Simulation summary

compound; system; functional; calculated band-gap energy [eV]; expt.
4H-SiC; -0.5% biaxial strain in the (10-10) plane; HSE06@PBE; 3.2; unstrained SiC (4H, P63mc): band gap = 3.2 eV (indirect)